Simulation summary

[PBEsol] monoclinic Cs5F4Cl (space group C2/m, monoclinic), [100], [010] shear strain component = +2.25%: static dielectric constant κ = 13